DFT results

Ca2Pd3AuGa4 (P-4m2) | r2SCAN meta-GGA | mean atomic volume: 19.2 Å³/atom